formula & system & theory & remark & result \\
\hline
Si(100)-(2×1), with one H on each dimer atom & etch step (*Si)2(*SiH)SiH + HCl(g) → (*Si)2SiHCl + *SiH2 (HCl breaking the Si-Si dimer bond; doped with As; As in place of a subsurface Si, two bonds from the site), 1.18 nm² cell & HSE06-D3(BJ)//r2SCAN+rVV10 & a state is metallic, and so sensitive to the k-mesh; its electronic state is in doubt; its k-points omit Γ, so the gap may be too wide & calculated gap between the highest occupied and lowest unoccupied levels of the thin slab before reaction, including surface states 0.00 eV \\
β-Si$_3$N$_4$(0001) with surface group densities of 6.0 nm⁻² for NH$_2$ and 6.0 nm⁻² for NH & etch step (*N)2(*NH)SiCl + HF(g) → (*N)2SiClF···*NH2 (HF adding across the Si-N back bond (to *NH)), A$_{cell}$ = 1.50 nm² & HSE06-D3(BJ)//r2SCAN+rVV10 & - & calculated gap between the highest occupied and lowest unoccupied levels of the thin slab before reaction, including surface states 4.36 eV; vacuum-aligned HOMO level of the starting slab -5.13 eV; pre-reaction lowest unoccupied energy level of the slab with respect to vacuum -0.77 eV; calculated thin-slab energy gap at the reaction saddle point, taking surface states into account 4.46 eV; calculated post-reaction thin-slab bandgap (products adsorbed, surface states included) 4.44 eV \\
amorphous SiO2 with 4.1 OH per nm² & etch step (*O)3SiF + H2S(g) → (*O)2SiF(SH) + *OH (H2S breaking the Si-O back bond), at the Si that starts bonded to F at 1.58, O at 1.60, O at 1.61 and O at 1.63 Å, whose 1.63 Å bond breaks, 1.45 nm² cell & HSE06-D3(BJ)//r2SCAN+rVV10 & one patch of a glass that a learned potential made; one site of one small amorphous model; the reference surface relaxed to a lower form; the surface is metastable, as it has a lower form & calculated gap between the highest occupied and lowest unoccupied levels of the thin slab before reaction, including surface states 7.35 eV; vacuum-aligned HOMO level of the starting slab -9.27 eV; pre-reaction lowest unoccupied energy level of the slab with respect to vacuum -1.92 eV; calculated thin-slab energy gap at the reaction saddle point, taking surface states into account 5.86 eV; calculated post-reaction thin-slab bandgap (products adsorbed, surface states included) 6.55 eV \\